First-principles data

CsLiI2 (P4/nmm), (001) surface, 10.5 Å film by DFT (PBEsol) => calculated energy band gap 3.59 eV
Ti2Pd2GaBi (I-42d) by TASK => calculated energy band gap 0.64 eV
PdTi, (100) film, approximately 11 Å thick, with Ni on the outermost Pd sites by MS-B86bl => calculated energy band gap 0.00 eV
NiPdGe (P6̄2m) by HSE12s => calculated energy band gap 0.00 eV
AuV₂S₄(110) surface (Imm2), d_slab = 12.3 Å by hybrid DFT (HSE06) => calculated energy band gap 0.59 eV
RbBr₂Cl(010) surface (Cm), d_slab = 12.8 Å by DFT (r2SCAN) => calculated energy band gap 2.41 eV
GaRbP (C2/m) by rMS-RPBEl => calculated energy band gap 0.74 eV
Al₄CoGd₂Ge₂(100) surface (I4/mmm), d_slab = 4.1 Å by r2SCAN+SOC => calculated energy band gap 0.00 eV
IrFe₃(0001) surface (R3̄m), d_slab = 4.3 Å by hybrid DFT (HSE06) => calculated energy band gap 0.00 eV
IrW, (110) film, approximately 8 Å thick, with Al on the outermost Ir sites by hybrid DFT (HSE06) => calculated energy band gap 0.00 eV
Sc3PdAg2 (P4/mmm), (101) surface, 9.5 Å film by hybrid DFT (HSE06) => calculated energy band gap 0.00 eV
Zn₃RhCa₂(101̄0) surface (P6₃/mmc), d_slab = 9.2 Å by hybrid DFT (HSE06) => calculated energy band gap 0.00 eV
RaCrS2 (P4/nmm), (100) surface, 9.2 Å film by hybrid DFT (HSE06) (remark: doubtful) => calculated energy band gap 0.97 eV
Ga₄Au₄Pd₃NiPt₄ (I4mm) by hybrid DFT (HSE06) => calculated energy band gap 0.00 eV
Al₂NiTi, (001) film, film thickness ~12 Å, plane indexed on the ordered lattice by optB86b-vdW => calculated energy band gap 0.00 eV
Ge₃Te₄, (001) film, approximately 12 Å thick, with Se on the outermost Te sites by DFT (LDA) => calculated energy band gap 0.00 eV